bare Mo(110), reaction C2H3O* → CH3* + CO* at a full inhibitor layer of acetic acid (bound by AcOH → C2H3O* + O* + ½ H2; 3.9 per nm²), 1.54 nm² cell
functional: transition-state theory on rev-vdW-DF2//r2SCAN+rVV10
remark: r2SCAN+rVV10 missed its lab check on layers' densities and losses; the products may lie far above their lowest places
log10 of the back-reaction rate constant in s⁻¹ at 250 °C: 10.4